{"formula": "Nd₂O₂S(011̄1)/tetragonal BaTiO₃(100) interface", "xc": "r2SCAN+rVV10", "work per unit area to separate the interface into two free surfaces [J m-2]": 1.75, "d_min (film–substrate) [Å]": 1.95, "dipole-induced potential shift at the interface [eV]": -0.794}
{"formula": "I-42d SiO2(001) on Pm-3m BaZrO3(100)", "xc": "r2SCAN+rVV10 with HSE06 band edges", "hole barrier from SiO₂ into BaZrO₃ [eV]": -2.71, "electron barrier from BaZrO₃ into SiO₂ [eV]": 0.436}
{"formula": "junction between KTaO₃ and LaScO₃ on a (001) BaSn₀.₅Ge₀.₅O₃ substrate", "xc": "a dielectric-dependent hybrid with spin–orbit coupling", "remark": "this method failed a lab check: barrier for electrons", "electron barrier from KTaO₃ into LaScO₃ [eV]": 2.49}
{"formula": "HoTe(100)/VH₂(111) interface", "xc": "r2SCAN+rVV10", "work per unit area to separate the interface into two free surfaces [J m-2]": 1.08, "d_min (film–substrate) [Å]": 2.08, "contact potential difference [eV]": -1.16}
{"formula": "1L PtTe₂ on a Mg(0001) electrode", "xc": "r2SCAN+rVV10", "ideal work of separation (unrelaxed) [J m-2]": 0.671, "interlayer spacing at the contact [Å]": 2.61, "contact work function [eV]": 3.81, "sheet-induced vacuum level shift [eV]": 0.797}
{"formula": "film of SrTi on a-ZrO₂", "xc": "r2SCAN with HSE06 band edges", "remark": "a learned potential made the glass; doubtful", "Φ_Bp [eV]": 4.36}
{"formula": "ZnTiO₃(101̄4) (ilmenite type)/Pd(111) interface", "xc": "r2SCAN+rVV10", "remark": "this method failed a lab check: a work of adhesion's change between two substrates", "reversible work per unit area to separate the interface into two free surfaces [J m-2]": 1.30, "effective work of adhesion min(W_sep, 2γ_metal) [J m-2]": 1.30, "contact angle [deg]": 108}
{"formula": "LaScO₃(100) (orthorhombic perovskite type)/Nb(110) interface", "xc": "r2SCAN+rVV10", "remark": "this method failed a lab check: a work of adhesion's change between two substrates", "reversible work per unit area to separate the interface into two free surfaces [J m-2]": 2.04, "effective work of adhesion min(W_sep, 2γ_metal) [J m-2]": 2.04, "contact angle [deg]": 100}
{"formula": "Cu(100)/orthorhombic BaTiO₃(100) interface", "xc": "r2SCAN+rVV10", "remark": "this method failed a lab check: work of separation", "work per unit area to separate the interface into two free surfaces [J m-2]": 1.39}
{"formula": "Se(101̄0)/BP(110)", "xc": "r2SCAN+rVV10 with HSE06 band edges", "hole barrier from Se into BP [eV]": 0.822, "electron barrier from BP into Se [eV]": 0.447}
{"formula": "Ta₃B₂(110)/CaO(100) interface", "xc": "r2SCAN+rVV10", "d_min (film–substrate) [Å]": 2.05, "dipole-induced potential shift at the interface [eV]": 3.67}
{"formula": "SnO₂(100)/NdN(100) interface", "xc": "r2SCAN+rVV10", "work per unit area to separate the interface into two free surfaces [J m-2]": 0.969, "d_min (film–substrate) [Å]": 2.37, "dipole-induced potential shift at the interface [eV]": 2.40}
{"formula": "PtSe₂/HfNCl van der Waals heterostructure", "xc": "r2SCAN+rVV10 with HSE06 band edges", "electron barrier from HfNCl into PtSe₂ [eV]": -0.00234}
{"formula": "VN(100)/Cs₂ZrCl₆(100) interface", "xc": "r2SCAN+rVV10", "d_min (film–substrate) [Å]": 3.13, "dipole-induced potential shift at the interface [eV]": 0.578}
{"formula": "PtS₂(0001)/InP(100) interface", "xc": "r2SCAN+rVV10", "work per unit area to separate the interface into two free surfaces [J m-2]": 0.344, "d_min (film–substrate) [Å]": 2.82, "dipole-induced potential shift at the interface [eV]": 0.0707}
{"formula": "film of AlSi on a-HfO₂", "xc": "r2SCAN with HSE06 band edges", "remark": "a learned potential made the glass; doubtful", "Φ_Bp [eV]": 4.48}